With harmonic transition-state theory on RPBE//rev-vdW-DF2, we obtain for NH2N* dissociation to NH2* + N* at the (100) surface of iridium a log10 of the forward rate constant in s⁻¹ at 200 °C of 5.6, a log10 of the forward rate constant in s⁻¹ at 300 °C of 6.7, a log10 of the forward rate constant in s⁻¹ at 400 °C of 7.5 and a 300 °C reverse rate constant per site at unit coverages, log10(k/s⁻¹) of -2.0.